Simulation summary

Ga dangling bond with two As and one O back-bond near the Al₂O₃/cation-terminated In₀.₅Ga₀.₅As(001) interface, 0.5 Å into the In0.5Ga0.5As from interface 2, the lower cation-terminated (001) face of In0.5Ga0.5As against Al2O3, total charge 0, reaction: Ga• + HF → Ga-F + H | HISS (remark: one path at one site in one model; not checked against measurements) | reaction energy from separated reactants to separated products: 0.36 eV
Ge dangling bond with three Ge back-bonds in the near-interface region of Ge(001) covered by GeO₂, model 2, 0.2 Å into the Ge from interface 2, total charge 0, reaction: Ge• + H2 → Ge-H + H | RPBE (remark: one path at one site in one model; not checked against measurements) | reaction energy from separated reactants to separated products: 1.93 eV
a Si dangling bond (backed by two Si and one Ge) near the interface of nitrided SiO2 on Si0.75Ge0.25(110) strained to Si, 0.9 Å into the Si0.75Ge0.25 from interface 2, total charge 0, reaction: Si• + H2 → Si-H + H | r2SCAN+rVV10 (remark: one path at one site in one model; the same calculation in HSE06 missed its lab check) | reaction energy from separated reactants to separated products: 1.21 eV
Si dangling bond with one O and two Si back-bonds near the interface of SiO₂ on Si(001) (model 3), 0.7 Å into the Si from interface 2, total charge 0, reaction: Si• + HF → Si-F + H | LC-ωPBE (remark: one path at one site in one model; not checked against measurements) | reaction energy from separated reactants to separated products: 0.18 eV